Computed values

According to ωB97X-D3(BJ), gaseous TaCl5(AsH3) (name: (arsine)pentachlorotantalum) has a largest Cl–Ta–Cl bond angle of 162 °.

According to ωB97X-D3(BJ), gaseous TaCl4Br⁻ (doublet, anion of: bromotetrachlorotantalum) has a largest Cl–Ta–Cl bond angle of 180 °.

At the ωB97X-D3(BJ) level, gaseous TaCl5(C2H4)⁻ (doublet, anion of: pentachloro(ethylene)tantalum) shows a largest Cl–Ta–Cl bond angle of 174 °.